## trigonal AgMgCl₃ (P-31m, no. 162), +2.4% biaxial strain in the (11-20) plane, other dimensions held
r2SCAN results
energy relative to the unstrained cell: 4.167 meV/atom
mean in-plane stress, positive in tension: 1.110 GPa

## orthorhombic AgLiAu₆ (Cmmm, no. 65)
mBEEF results
density of states within about 0.4 eV of the Fermi level: 0.254 states/eV per atom
energy of mixing from Au3Ag and Au3Li in the I4/mmm structure: 6.810 meV/atom

## tetragonal EuC₂ (I4/mmm, no. 139)
r2SCAN results
computed band gap: 0.00 eV

## orthorhombic PbPtSe (Pca2₁, no. 29)
PBEsol results
energy of formation: -0.37 eV per atom

## rhombohedral GaNiCaSr (R3m, no. 160)
HISS+SOC results
computed band gap: 0.00 eV

## V2PtS2Se4 (P3m1)
r²SCAN+rVV10 results
density of states within about 0.2 eV of the Fermi level: 0.427 states/eV per atom
spin polarisation near the Fermi level: 77.78 %
largest spin moment on one atom: 1.363 μB

## triclinic AlInLi₂SeS₃ (P1, no. 1), +0.8% biaxial strain in the (001) plane
HSE06 results
lowest optical phonon at the zone centre (negative if imaginary): 91.62 cm⁻¹

## cubic SnV₄Te₈ (F-43m, no. 216)
r2SCAN results
density of states within about 0.4 eV of the Fermi level: 0.450 states/eV per atom
spin polarisation near the Fermi level: 83.98 %
largest spin moment on one atom: 2.151 μB

## TiAgCl6 (P-1)
HSE06 results
remark: doubtful: it relaxed to a cell whose proportions differ from the given one's by over 8%
computed band gap: 1.05 eV

## monoclinic Ga₃AlP₂Sb₂ (C2, no. 5), -2% biaxial strain in the (100) plane
r2SCAN results
static permittivity: 12.9

## Sc4Ti2MgZnN2 (I4/mmm)
HISS results
density of states within about 0.4 eV of the Fermi level: 0.382 states/eV per atom
highest zone-centre vibration of the computed cell: 565.3 cm⁻¹

## rhombohedral ZnPtSr₂ (R3m, no. 160)
PBEsol results
resistivity at 300 K: 17.3 μΩ cm

## cubic Cs₄ClBr₃ (Pm-3m, no. 221), on the lattice of Fr4ClBr3
HSE06 results
computed smallest direct gap: 5.401 eV

## rhombohedral Zn₃Mg₂Se₄Te (R3m, no. 160), -3.6% uniaxial strain along [1-100]
HSE06 results
remark: without LO-TO splitting
top optical phonon: 341 cm⁻¹

## trigonal Al₂BPAs₂ (P3m1, no. 156)
rSCAN results
hole mass (harmonic mean over directions): 0.262 m_e

## tetragonal Ag₂Sr₄N (I4/mmm, no. 139)
HSE06 results
computed band gap: 0.00 eV